Computed values

compound, symmetry, theory, result
Ca3Ga2Si3O12 garnet, -, r²SCAN+rVV10, crystal density 4.17 g/cm³; formation energy with respect to competing phases -34 meV per atom; E_coh 6.13 eV/atom
Be2 La1 Rh3, P6/mmm, r2SCAN, crystal density 8.79 g/cm³; E_coh 5.34 eV/atom; total DOS at the Fermi energy 0.424 per eV per atom
Ce1 In2 Pt2, P2_1/m, r²SCAN+rVV10, crystal density 12.14 g/cm³; formation energy with respect to competing phases -15 meV per atom; E_coh 5.27 eV/atom; total DOS at the Fermi energy 0.71 per eV per atom
Hg3 Mg3 Sc2, P6_3/mcm, r2SCAN, crystal density 7.03 g/cm³; formation energy with respect to competing phases 56 meV per atom; E_coh 2.15 eV/atom; total DOS at the Fermi energy 0.58 per eV per atom
Ba1 Mg3 Pb9, C2/m, r2SCAN, crystal density 8.76 g/cm³; formation energy with respect to competing phases 42 meV per atom; E_coh 2.68 eV/atom; total DOS at the Fermi energy 0.36 per eV per atom
Ga1 Mn1, R-3m, r2SCAN, crystal density 7.10 g/cm³; formation energy with respect to competing phases 67 meV per atom; E_coh 3.20 eV/atom; total DOS at the Fermi energy 0.54 per eV per atom
B2 Hf1 Ni5 O10, Pnma, r²SCAN+U, crystal density 6.17 g/cm³; formation energy with respect to competing phases -2 meV per atom
Ag2 Tb2 Zn15, R-3m, r2SCAN, crystal density 8.36 g/cm³; formation energy with respect to competing phases -2 meV per atom; total DOS at the Fermi energy 0.35 per eV per atom
In2 P4 Sn1 Zn1, I-4, r2SCAN, crystal density 4.62 g/cm³; formation energy with respect to competing phases 3 meV per atom; E_coh 3.21 eV/atom
Cd8Si8Sb15O, C2, HSEsol, crystal density 5.48 g/cm³; formation energy with respect to competing phases 156 meV per atom
AgMgInSe3, Cm, r²SCAN+rVV10, crystal density 4.94 g/cm³; formation energy with respect to competing phases 26 meV per atom; E_coh 3.42 eV/atom
double perovskite strontium zinc tungstate, P2_1/c, r2SCAN, crystal density 6.91 g/cm³; formation energy with respect to competing phases -13 meV per atom; E_coh 5.70 eV/atom